Calculated properties

1. amorphous SiO2 with 4.1 OH per nm², surface O atom (bonded to H and Si, and to Hf of the adsorbate; donating an H bond to O; 1.3 Å below the adsorbate-free surface's top heavy atom; one of 2 alike) beside intact adsorbed HfCl4, coverage 0.69 per nm²: r²SCAN ΔSCF on r²SCAN+rVV10 geometries (remark: its lab check passed, but had no case like this; one small patch, and a learned potential made the glass; the surface is metastable, as it has a lower form) O 1s BE (vs. E_vac of the adsorbate-free surface, one-point calibration to experiment) 539.11 eV, oxygen 1s core-electron binding energy shift (ΔCEBE) from the same level in the substrate 0.90 eV, O 1s initial-state shift vs. the substrate line 0.89 eV, core-hole screening contribution to the O 1s BE shift relative to the substrate signal 0.01 eV
2. clean (1̄11)-oriented monoclinic HfO₂ surface, surface O atom (bonded to 3 Hf, and to Hf of the adsorbate; 0.2 Å below the adsorbate-free surface's top heavy atom) beside the adsorbed product of the step HfCl4 → HfCl3* + Cl*, surface concentration Γ = 0.76 nm⁻²: PBEsol ΔSCF on r²SCAN+rVV10 geometries (remark: its lab check passed, but had no case like this; the product may have lower forms) O 1s BE (vs. E_vac of the adsorbate-free surface, one-point calibration to experiment) 536.10 eV, oxygen 1s core-electron binding energy shift (ΔCEBE) from the same level in the substrate 0.45 eV